Task: estimate the DFT-r2SCAN result for Na3LaO3 (Pm-3m) (temperature: 300, carriers: electrons, doping: 19).
Answer: AMSET-calculated n-type mobility at 300 K along the axis with the second-highest mobility 61 cm²/Vs, polar optical phonon (POP) fraction of intrinsic electron scattering at 300 K 100 %, intrinsic electron–polar-phonon scattering rate at 300 K 63.8 per ps, electron mobility at n = 10¹⁹ cm⁻³ and 300 K (AMSET) 68 cm²/Vs, electrical conductivity at an electron concentration of 10¹⁹ cm⁻³ and 300 K (AMSET) 109 S/cm and n-type PF_max at 300 K (AMSET, best axis) 3.2 μW/(cm K²)

Q: What does DFT-r2SCAN give for CuAu-ordered GaAlN2 (P-4m2) (temperature: 300, carriers: electrons, doping: 19)?
A: The AMSET-calculated n-type mobility at 300 K along the axis with the second-highest mobility is 1177 cm²/Vs, the polar optical phonon (POP) fraction of intrinsic electron scattering at 300 K is 79 %, the intrinsic electron–polar-phonon scattering rate at 300 K is 4.7 per ps, the electron mobility at n = 10¹⁹ cm⁻³ and 300 K (AMSET) is 220 cm²/Vs, the electrical conductivity at an electron concentration of 10¹⁹ cm⁻³ and 300 K (AMSET) is 353 S/cm and the n-type PF_max at 300 K (AMSET, best axis) is 7.4 μW/(cm K²).